Calculated properties

crystal, symmetry, theory, shortest distance from O to its first shell of neighbours [Å], longest distance from O to its first shell of neighbours [Å]
UCu2P2O10, "C2/m, monoclinic", PBEsol, 1.520, 1.812